DFT results

[r2SCAN] Hf6AlBi2 [P-62m]: real part of the dielectric constant at a wavelength of 633 nm = 7.1, ε″(633 nm) = 26
[r2SCAN] PrCdGa [P-62m, #189]: real part of the dielectric constant at a wavelength of 633 nm = 7.7, ε″(633 nm) = 28
[r2SCAN] AlSn4 [P2/c, #13]: real part of the dielectric constant at a wavelength of 633 nm = -32, ε″(633 nm) = 25
[r2SCAN] HfPt2Au [P4/mmm, #123]: real part of the dielectric constant at a wavelength of 633 nm = 16, ε″(633 nm) = 20
[r2SCAN] Pd2Pt9Zn [P4/mmm, #123]: real part of the dielectric constant at a wavelength of 633 nm = -23, ε″(633 nm) = 24
[r²SCAN+rVV10] La2Ge2Bi [Cmmm, #65]: real part of the dielectric constant at a wavelength of 633 nm = 2.1, ε″(633 nm) = 22
[r2SCAN] Ir2Al2Si [P-3m1, #164]: real part of the dielectric constant at a wavelength of 633 nm = -1.1, ε″(633 nm) = 6.4
[r²SCAN+rVV10] ZnSn2Bi [R3m, #160]: real part of the dielectric constant at a wavelength of 633 nm = -23, ε″(633 nm) = 19
[r2SCAN] MgCu6Al6 [Immm]: real part of the dielectric constant at a wavelength of 633 nm = -6.5, ε″(633 nm) = 26
[r2SCAN] Sc2ZnIn [P4/mmm, #123]: real part of the dielectric constant at a wavelength of 633 nm = -0.72, ε″(633 nm) = 23
[r²SCAN+rVV10] Ta2IrSe6 [C2/m, #12]: real part of the dielectric constant at a wavelength of 633 nm = 11, ε″(633 nm) = 4.8
[r2SCAN] Ca2Cu4AlSi3 [P-4m2, #115]: real part of the dielectric constant at a wavelength of 633 nm = -4.0, ε″(633 nm) = 9.7
[r2SCAN] Ba3In2Si4 [C2/m, #12]: real part of the dielectric constant at a wavelength of 633 nm = 11, ε″(633 nm) = 17
[r2SCAN] ScMgPt2 [P4/mmm, #123]: real part of the dielectric constant at a wavelength of 633 nm = -7.1, ε″(633 nm) = 24
[r2SCAN] Cr2Ir [Fd-3m, #227]: real part of the dielectric constant at a wavelength of 633 nm = 3.6, ε″(633 nm) = 40
[r2SCAN] MgAgGa [P-6m2]: real part of the dielectric constant at a wavelength of 633 nm = -6.4, ε″(633 nm) = 34